Computed values

When Mn$_{6}$N$_{2}$PdRu [P4/mmm] is calculated with DFT-PBEsol (remark: doubtful), the density of electronic states g(E) within roughly 0.2 eV on either side of the Fermi level is 0.762 states/eV per atom, the DOS spin polarization near E$_{F}$ is 12.06 % and the maximum local spin moment is 3.268 Bohr magnetons.

We ran MS2 on ordered Sn$_{0.5}$Si$_{2}$Ge$_{1.5}$C [Cm] (+2% [001] uniaxial strain, lateral dimensions fixed) and found that its density of electronic states g(E) within roughly 0.2 eV on either side of the Fermi level is 0.032 states/eV per atom.

When titanium monosilicide [Cmmm] (under uniaxial strain of -2.4% in the [001] direction) is calculated with DFT-PBE, the density of electronic states g(E) within roughly 0.2 eV on either side of the Fermi level is 0.617 states/eV per atom and the σ (uniaxial, tension positive) is -4.278 GPa.

We ran DFT-PBE on HfN$_{3}$TiZr [Imm2] and found that its density of electronic states g(E) within roughly 0.2 eV on either side of the Fermi level is 0.381 states/eV per atom.

We ran DFT (LDA) on ordered Zr$_{0.75}$Ti$_{0.25}$N [R-3m] and found that its density of electronic states g(E) within roughly 0.2 eV on either side of the Fermi level is 0.317 states/eV per atom.

When rock-salt lanthanum antimonide [Fm-3m] is calculated with DFT-PBEsol (remark: doubtful), the density of electronic states g(E) within roughly 0.2 eV on either side of the Fermi level is 0.151 states/eV per atom.

When AgAuO [F-43m] is calculated with DFT-PBE, the density of electronic states g(E) within roughly 0.2 eV on either side of the Fermi level is 0.968 states/eV per atom and the mean Fermi speed is 1.405 10⁵ m/s.

When Bi2FeAlO6 [Fm-3m] is calculated with DFT (r2SCAN) (remark: doubtful), the density of electronic states g(E) within roughly 0.2 eV on either side of the Fermi level is 0.405 states/eV per atom and the maximum local spin moment is 0.874 Bohr magnetons.

We ran DFT (LDA) on AgLi$_{2}$Sn [F-43m] (under 10 GPa) and found that its density of electronic states g(E) within roughly 0.2 eV on either side of the Fermi level is 0.230 states/eV per atom and its mean Fermi speed is 10.98 10⁵ m/s.

When AuGdSb$_{2}$ [P4/nmm] is calculated with DFT-PBEsol, the density of electronic states g(E) within roughly 0.2 eV on either side of the Fermi level is 0.374 states/eV per atom, the DOS spin polarization near E$_{F}$ is -7.81 % and the maximum local spin moment is 6.740 Bohr magnetons.

When CInV$_{2}$ [P6$_{3}$/mmc] (under uniaxial strain of -1.5% in the [1-100] direction) is calculated with DFT-PBEsol, the density of electronic states g(E) within roughly 0.2 eV on either side of the Fermi level is 0.613 states/eV per atom, the strain-induced change in total energy is 2.704 meV per atom and the σ (uniaxial, tension positive) is -4.462 GPa.

When KLaCd2O4 [P4/mmm] (-0.5% uniaxial strain along [100]) is calculated with DFT-PBEsol, the density of electronic states g(E) within roughly 0.2 eV on either side of the Fermi level is 0.098 states/eV per atom, the strain-induced change in total energy is 0.172 meV per atom and the σ (uniaxial, tension positive) is -0.582 GPa.

When CeLaTa2Se2 [P4mm] (on the lattice of CeLaTa2Te2) is calculated with DFT (LDA) (remark: doubtful), the density of electronic states g(E) within roughly 0.2 eV on either side of the Fermi level is 1.482 states/eV per atom.

We ran optB88-vdW on ordered Zr$_{0.5}$Ti$_{0.5}$NbN$_{2}$ [R3m] and found that its density of electronic states g(E) within roughly 0.2 eV on either side of the Fermi level is 0.405 states/eV per atom.

When a sheet of S$_{2}$TaTe$_{2}$Ti (-1% in-plane biaxial strain) is calculated with DFT-PBE, the density of electronic states g(E) within roughly 0.2 eV on either side of the Fermi level is 0.590 states/eV per atom.

When PdAuAgIn [F-43m] (-0.75% biaxial strain in the (111) plane) is calculated with DFT (LDA), the density of electronic states g(E) within roughly 0.2 eV on either side of the Fermi level is 0.311 states/eV per atom, the mean Fermi speed is 11.77 10⁵ m/s, the strain-induced change in total energy is 1.750 meV per atom and the mean in-plane stress σ$_{∥}$ (positive = tensile) is -2.158 GPa.

When NaRu$_{3}$Si$_{2}$ [P6/mmm] is calculated with DFT-PBEsol, the density of electronic states g(E) within roughly 0.2 eV on either side of the Fermi level is 1.014 states/eV per atom, the DOS spin polarization near E$_{F}$ is -3.23 % and the maximum local spin moment is 0.467 Bohr magnetons.

We ran DFT-PBE on VMoN2 [P63/mmc] (-0.8% biaxial strain in the (0001) plane) and found that its density of electronic states g(E) within roughly 0.2 eV on either side of the Fermi level is 0.297 states/eV per atom, its strain-induced change in total energy is 2.776 meV per atom and its mean in-plane stress σ$_{∥}$ (positive = tensile) is -5.959 GPa.

When NbO$_{6}$Sr$_{2}$Zr [P4/mmm] is calculated with DFT-PBEsol, the density of electronic states g(E) within roughly 0.2 eV on either side of the Fermi level is 0.209 states/eV per atom.

We ran DFT-PBE on Se$_{4}$TiW [P-6m2] (remark: doubtful) and found that its density of electronic states g(E) within roughly 0.2 eV on either side of the Fermi level is 0.181 states/eV per atom.

When Ge$_{2}$NiPd [Pmn2$_{1}$] (under uniaxial strain of +3% in the [001] direction) is calculated with DFT-PBE, the density of electronic states g(E) within roughly 0.2 eV on either side of the Fermi level is 0.290 states/eV per atom.

We ran DFT-PBEsol on Mo [Im-3m] and found that its density of electronic states g(E) within roughly 0.2 eV on either side of the Fermi level is 0.618 states/eV per atom, its mean Fermi speed is 8.007 10⁵ m/s, its Voigt–Reuss–Hill shear modulus is 126.9 GPa, its VRH Young's modulus is 330.4 GPa, its elastic stiffness c11 is 491.4 GPa and its elastic stiffness c12 is 172.2 GPa. In experiments on it, the shear modulus is 119.64 GPa (polycrystal, 298 K), the Young's modulus is 325 GPa (293 K), the C11 is 460 GPa (bcc, single crystal, 298 K) and the C12 is 176 GPa (bcc, single crystal, 298 K).

We ran RPBE on L10 CuNi (remark: doubtful) and found that its density of electronic states g(E) within roughly 0.2 eV on either side of the Fermi level is 1.194 states/eV per atom.

We ran DFT (r2SCAN) on Nb4C3N [Pm-3m] (on the lattice of Zr4C3N) (remark: doubtful) and found that its density of electronic states g(E) within roughly 0.2 eV on either side of the Fermi level is 0.454 states/eV per atom.

When a 2D slab of Mo2ReS5Se is calculated with DFT-PBEsol (remark: doubtful), the density of electronic states g(E) within roughly 0.2 eV on either side of the Fermi level is 0.447 states/eV per atom.

We ran DFT-PBEsol on CHf$_{2}$N$_{2}$V [Imm2] (remark: not the ground state; doubtful) and found that its density of electronic states g(E) within roughly 0.2 eV on either side of the Fermi level is 0.476 states/eV per atom.

When Co$_{8}$RhRu [P3m1] (under uniaxial strain of +2% in the [11-20] direction) is calculated with DFT-PBE, the density of electronic states g(E) within roughly 0.2 eV on either side of the Fermi level is 1.045 states/eV per atom, the DOS spin polarization near E$_{F}$ is -37.85 %, the maximum local spin moment is 1.745 Bohr magnetons, the strain-induced change in total energy is 3.811 meV per atom and the σ (uniaxial, tension positive) is 5.194 GPa.

We ran DFT-PBEsol on Pd2GeSi [P21/m] and found that its density of electronic states g(E) within roughly 0.2 eV on either side of the Fermi level is 0.285 states/eV per atom.

When Ru2Ir [Immm] is calculated with SCAN, the density of electronic states g(E) within roughly 0.2 eV on either side of the Fermi level is 0.933 states/eV per atom and the mean Fermi speed is 5.968 10⁵ m/s.

When Pd5Cu2 [C2/m] (+3.6% shear strain between [100] and [010]) is calculated with DFT-PBEsol, the density of electronic states g(E) within roughly 0.2 eV on either side of the Fermi level is 1.248 states/eV per atom.

When ordered In$_{0.75}$Ga$_{0.25}$As [Pmmm] (under 3 GPa) is calculated with PBE+D3(BJ), the density of electronic states g(E) within roughly 0.2 eV on either side of the Fermi level is 0.397 states/eV per atom.

We ran rev-vdW-DF2 on SnTe$_{4}$W [P-6m2] (-3% (0001) biaxial strain) and found that its density of electronic states g(E) within roughly 0.2 eV on either side of the Fermi level is 0.422 states/eV per atom and its mean in-plane stress σ$_{∥}$ (positive = tensile) is -2.148 GPa.